Computed values

Within DFT-LDA, Si-substituted rutile TiO₂ (1 Si_Ti per 8-f.u. cell) (coherent epitaxial (101) film on RuO₂ substrate, space group P1̄, parent rutile axes) (remark: the same calculation in PBEsol on the r2SCAN+rVV10 structure missed its lab check) is found to have a high-frequency dielectric constant along a of 6.92, a clamped-ion permittivity along the b axis of 6.75 and a high-frequency relative permittivity parallel to the c axis of 8.09.

Within PBEsol on r2SCAN+rVV10 geometries, a superlattice of alternating rutile TiO₂ and SiO₂ layers in the (101) orientation (m = 2 and n = 1 cation layers, stress σ = 0, SG P21/c, parent rutile basis) (remark: this method missed its lab check) is found to have a high-frequency dielectric constant along a of 5.77, a clamped-ion permittivity along the b axis of 5.99 and a high-frequency relative permittivity parallel to the c axis of 6.81.

the rock-salt phase of MgO (stress-free, space group Fm-3m, pseudocubic axes a ≤ b ≤ c) was studied in DFT-LDA (remark: the same calculation in PBEsol on the r2SCAN+rVV10 structure missed its lab check), where its high-frequency dielectric constant along a equals 3.11, its clamped-ion permittivity along the b axis equals 3.11 and its high-frequency relative permittivity parallel to the c axis equals 3.11.

Within PBEsol on r2SCAN+rVV10 geometries, the 8-formula-unit SrTiO₃ perovskite supercell with 1 La substituted for Sr and 1 Ga for Ti (single quasirandom supercell with P1 symmetry at zero stress, pseudocubic axes a, b, c from shortest to longest) (remark: this method missed its lab check; its symmetry isn't settled) is found to have a high-frequency dielectric constant along a of 5.97, a clamped-ion permittivity along the b axis of 6.00 and a high-frequency relative permittivity parallel to the c axis of 6.01.

Within PBEsol on r2SCAN+rVV10 geometries, TiO₂ crystallized in the anatase phase ((100) film at +1% biaxial strain, space group Imma, the ideal anatase cell's axes) (remark: this method missed its lab check) is found to have a high-frequency dielectric constant along a of 6.97, a clamped-ion permittivity along the b axis of 6.76 and a high-frequency relative permittivity parallel to the c axis of 6.29.

Within PBEsol on r2SCAN+rVV10 geometries, (Sc, V) co-doped rutile TiO₂ with 1 Sc and 1 V on Ti sites in 8 formula units (lowest-energy configuration found, relaxed to zero stress, space group P1, parent rutile axes with a ≤ b) (remark: this method missed its lab check) is found to have a high-frequency dielectric constant along a of 6.65, a clamped-ion permittivity along the b axis of 6.61 and a high-frequency relative permittivity parallel to the c axis of 7.92.

Within DFT (PBEsol), anatase TiO2 with 4 Sn for Ti in 8 formula units (one quasi-random cell, stress-free, space group P2221, the ideal anatase cell's axes a ≤ b) (remark: the same calculation in PBEsol on the r2SCAN+rVV10 structure missed its lab check) is found to have a high-frequency dielectric constant along a of 5.22, a clamped-ion permittivity along the b axis of 5.22 and a high-frequency relative permittivity parallel to the c axis of 5.10.

the 8-formula-unit SrTiO₃ perovskite supercell with 4 Ba substituted for Sr (stress-free SQS, single configuration, sp. gr. Cc, pseudocubic c ≥ b ≥ a) was studied in DFT-LDA (remark: the same calculation in PBEsol on the r2SCAN+rVV10 structure missed its lab check), where its high-frequency dielectric constant along a equals 6.40, its clamped-ion permittivity along the b axis equals 6.40 and its high-frequency relative permittivity parallel to the c axis equals 6.32.